First-principles data

crystal  system  theory  remark  result
monoclinic ZrO2  Ta incorporated on the Zr sublattice paired with La incorporated on the Zr sublattice, charge +1, spin 1/2, about C1 symmetry, nucleus: O with 1 Ta at 2.02 Å, 1 Zr at 2.08 Å, 1 O at 2.09 Å and 1 La at 2.40 Å, 2.09 Å from the atom with the most spin  r²SCAN on HSE06 geometries  a lower, rearranged state exists; in a test radical the isotropic part was over 25% off the all-electron value  ¹⁷O Fermi contact term -73.7 MHz; axial component of the ¹⁷O hyperfine tensor, (A∥ − A_iso)/2 -63.6 MHz
Si3N4 (amorphous, surface NH2: 4.3 nm⁻², surface NH: 4.3 nm⁻²)  band of the antisymmetric deformation of CH3 bonded to Si (6 modes per cell) at the reacting site after the step N-H* + SiMe3(NMe2) → N-SiMe3* + HNMe2, 1.2 nm² surface cell  DFT (PBEsol)  not checked against measurements; one small patch, and a learned potential made the glass; the product may have lower forms; rough, from few k-points  sum of the two in-plane components of the infrared intensity per cell 17 km/mol
interstitial H near the orthorhombic HfO2(100)/amorphous SiO2 interface  at a depth of 4.0 Å inside orthorhombic HfO2 measured from interface 2, with 1 O bond(s) in the +1 charge state and 3 Hf bond(s) in the -2 charge state  HSE06 hybrid DFT  one site in one model; the H stays a proton, with its electrons on the stack's own atoms; this method missed its lab check  Fermi-contact term A_iso for Hf-177, atom of highest spin density, q = 0 35.5 MHz
a Ga vacancy with added 3 H near the interface of Al2SiO5 on GaN(0001)  3.5 Å into the GaN from interface 1, the Ga face, (0001), of GaN against Al2SiO5  r2SCAN meta-GGA  one site in one model; the defect moves or rebonds away from this site; includes a wider rearrangement of the stack; not checked against measurements  defect passivation energy with a reservoir of H2 molecules and a mid-gap Fermi level in GaN (negative for an exothermic reaction) -6.38 eV
rutile TiO2 codoped with 1 Y_Ti and 1 Cl_O per 16 f.u.  lowest-energy ordering found, stress-free Cm structure, ideal rutile setting with a ≤ b, clamped single-domain response at 0 K  DFT (PBEsol)  the same calculation in r2SCAN+rVV10 missed its lab check; the rutile cell can't hold a distortion that may lower it; a very soft mode makes the permittivity uncertain along one axis; the cell is polar, so this may be a frozen ferroelectric's response; undoped rutile TiO2 comes out much too soft  minimum eigenvalue of the total (electronic + ionic) dielectric tensor 32.9; median eigenvalue of the static permittivity tensor εs 135; largest principal static dielectric constant 309
homogeneous gas-phase protolytic reaction between SiHCl3 and CH3C(O)OH producing SiCl3OC(CH3)(O) and H2  -  r²SCAN-D4//ωB97X-D3(BJ)  the same calculation in ωB97M-V missed its lab check on activation energies  activation enthalpy at 298 K relative to the separated reactants on the singlet surface 59.9 kJ mol⁻¹
post-reaction complex for the gas-phase ligand metathesis TaH2Cl3 + AlH3 → TaH3Cl2 + AlH2Cl  in the singlet electronic state  PBE0-D3(BJ)//ωB97X-D3(BJ)  not checked against measurements  relative enthalpy ΔH at 298 K (isolated reactants taken as zero) -170.6 kJ mol⁻¹
Ta(NtBu)(NEt2)3 adsorbed on fluorinated rutile SnO2(110), with 4.7 terminal F and 4.7 bridging F per nm²  coverage 0.58 per nm², intact  r²SCAN+rVV10  not checked against measurements; the gap nearly closes, so it's sensitive to the cell and method; depends on the slab's thickness  E_ads (negative for stable adsorption) -2.55 eV